Simulation summary

Cs1 In1 S2 (No. 15) (constrained to the CsGaS₂ lattice) was studied in r2SCAN+SOC, where its calculated smallest direct gap equals 3.094 eV. Within PBEsol0, Cd1 Mg1 O3 Zn1 (No. 156) is found to have a calculated smallest direct gap of 2.611 eV. Na2LiRhH6 (P-3m1) (+0.8% biaxial strain in the (0001) plane) was studied in RS-DDH, where its calculated smallest direct gap equals 5.747 eV. Within RS-DDH, La2 S3 (No. 148) is found to have a calculated smallest direct gap of 3.989 eV. As measured, La2 S3 (γ, Th3P4-defect structure, I-43d) has an optical gap of 2.9 eV. Within LAK, Cd2 S2 Se2 Ti1 (No. 42) is found to have a calculated smallest direct gap of 2.079 eV. Ba1 Ga4 O8 Sr1 (No. 162) (constrained to the BaSrAl₄O₈ lattice) was studied in HSE, where its calculated smallest direct gap equals 4.918 eV. Ag1 Mn2 Te4 Tl1 (No. 121) was studied in HISS, where its calculated smallest direct gap equals 1.725 eV, its hole mass (harmonic mean over directions) equals 0.346 m_e, its shear modulus (Hill average) equals 13.80 GPa, its Young's modulus (Hill average) equals 37.14 GPa, its largest spin moment on one atom equals 4.662 μB and its Poisson's ratio (Hill average) equals 0.346. Al3 As5 B2 (No. 44) was studied in mBJ, where its calculated smallest direct gap equals 1.433 eV. Within HSE, Hf3 O8 Ti1 (No. 215) is found to have a calculated smallest direct gap of 5.256 eV. Cd3 Mg2 Se3 Te2 (No. 160) (-1.2% uniaxial strain parallel to [0001]) was studied in B1WC, where its calculated smallest direct gap equals 1.247 eV. Within CAM-B3LYP, As2 Ga1 In5 P4 (No. 156) is found to have a calculated smallest direct gap of 3.034 eV. InAlO3 (P63/mmc) (at 3 GPa) was studied in HSE, where its calculated smallest direct gap equals 4.552 eV. RbNaCaH4 (I4mm) was studied in HSE, where its calculated smallest direct gap equals 4.172 eV. Within PBE0, Al1 Cu2 In1 S4 (No. 121) is found to have a calculated smallest direct gap of 2.492 eV. Within GGA-PBEsol, Mg4 O5 Zn1 (No. 166) (biaxial ε_∥ = +1.6%, (0001) plane) is found to have a calculated smallest direct gap of 3.259 eV. Al4 As1 N1 P2 (No. 115) (constrained to the Ga₄NP₂As lattice) was studied in HSE, where its calculated smallest direct gap equals 1.610 eV.